P42/mnm MgF2(101) on R3m GeTe(11-20), fit 2
functional: r2SCAN+rVV10 with HSE06 band edges
valence band lineup (film measured from the substrate): -5.61 eV
conduction band lineup (film measured from the substrate): 3.32 eV

rhombohedral Ga₂O₃ (0001)/MgTiO₃ (0001) heterojunction
functional: r2SCAN+rVV10 with HSE06 band edges
valence band lineup (film measured from the substrate): 0.779 eV
conduction band lineup (film measured from the substrate): 0.147 eV